First-principles data

formula  system  theory  remark  ΔBE_final(O 1s) vs. substrate peak [eV]
hydroxylated wurtzite ZnO(0001), with 5.6 bridging OH per nm²  surface O atom (bonded to H and Zn, and to Zn of the adsorbate; donating an H bond to O; 0.6 Å above the adsorbate-free surface's top heavy atom; one of 2 alike) beside reacted ZnEt2 (split into C2H5Zn (on O) and C2H5 (on Zn)), coverage 0.92 per nm²  r2SCAN ΔSCF on r2SCAN+rVV10 geometries  its lab check passed, but had no case like this; the slab has an unscreened polarization field; other products may be lower  1.08